Computed values

According to dielectric-dependent range-separated hybrid r²SCAN, Re_Mo + H adatom pair in a suspended 2H-MoS$_2$ monolayer has a favored charge state with the Fermi energy at the gap centre of 0.00 e, a most positive stable charge state of 2 e and a smallest stable q (signed) of 0.00 e. At the r²SCAN+rVV10 level, (W_MoV_Se) pair in suspended monolayer 2H-MoSe$_2$ shows a favored charge state with the Fermi energy at the gap centre of 0.00 e. At the HSE06 level, potassium adatom on free-standing monolayer hexagonal BN (remark: a further charge may be stable) shows a favored charge state with the Fermi energy at the gap centre of 1 e, a most positive stable charge state of 1 e and a smallest stable q (signed) of 0.00 e. At the rev-vdW-DF2 level, Cl_S point defect in suspended monolayer 1T-HfS$_2$ shows a favored charge state with the Fermi energy at the gap centre of 1 e. At the rev-vdW-DF2 level, substitutional defect As_Te in an unsupported 2H-MoTe$_2$ sheet one monolayer thick shows a favored charge state with the Fermi energy at the gap centre of -1 e. According to HSE06, freestanding 1T-ZrS$_2$ monolayer with one Zr vacancy has a favored charge state with the Fermi energy at the gap centre of 0.00 e, a most positive stable charge state of 2 e and a smallest stable q (signed) of -2 e. At the HSE06 level, Y_ad on free-standing ML InSe (remark: a further charge may be stable; a charge is only barely stable) shows a favored charge state with the Fermi energy at the gap centre of 1 e, a most positive stable charge state of 2 e and a smallest stable q (signed) of -1 e. According to r²SCAN+rVV10, Cu-for-Pd substitution in suspended single-layer penta-PdSe$_2$ has a favored charge state with the Fermi energy at the gap centre of 0.00 e. At the dielectric-dependent range-separated hybrid r²SCAN level, the Pt adatom defect in free-standing monolayer phosphorene shows a favored charge state with the Fermi energy at the gap centre of 0.00 e and a q of the only stable charge state of 0.00 e. At the rev-vdW-DF2 level, Se adsorbed on free-standing monolayer 1T-HfSe$_2$ shows a favored charge state with the Fermi energy at the gap centre of 0.00 e. According to rev-vdW-DF2, Pt interstitial within a freestanding 1T-PtS$_2$ monolayer (remark: a further charge may be stable) has a favored charge state with the Fermi energy at the gap centre of 0.00 e. According to dielectric-dependent range-separated hybrid r²SCAN, Zn_Sn point defect in suspended monolayer 1T-SnS$_2$ (remark: a further charge may be stable) has a favored charge state with the Fermi energy at the gap centre of 0.00 e, a most positive stable charge state of 2 e and a smallest stable q (signed) of -2 e. According to HSE06, substitutional defect Nb_Se in an unsupported 2H-WSe$_2$ sheet one monolayer thick (remark: a charge is only barely stable) has a favored charge state with the Fermi energy at the gap centre of 0.00 e, a most positive stable charge state of 1 e and a smallest stable q (signed) of -1 e. According to HSE06, Si substituting for Ga in free-standing monolayer GaS has a favored charge state with the Fermi energy at the gap centre of 1 e, a most positive stable charge state of 1 e and a smallest stable q (signed) of -1 e. At the dielectric-dependent range-separated hybrid r²SCAN level, S-for-Pd substitution in suspended single-layer penta-PdS$_2$ (remark: a charge is only barely stable) shows a favored charge state with the Fermi energy at the gap centre of 0.00 e, a most positive stable charge state of 1 e and a smallest stable q (signed) of -1 e. At the dielectric-dependent range-separated hybrid r²SCAN level, interstitial Ti inside the layer in free-standing monolayer 2H-WS2 shows a favored charge state with the Fermi energy at the gap centre of 0.00 e, a most positive stable charge state of 1 e and a smallest stable q (signed) of -1 e.